Computed values

With r²SCAN, we obtain for substitutional cadmium on the indium site next to substitutional silicon on the indium site in zinc-blende indium phosphide (space group F-43m) (charge 0, Cs symmetry, local vibrational mode: the highest of 8 found about its light atoms, mainly a stretch of P-Si) (remark: further local modes may be missing) a change in harmonic wavenumber when the defect's silicon-28 atom is replaced by silicon-30 of -8.6 1/cm.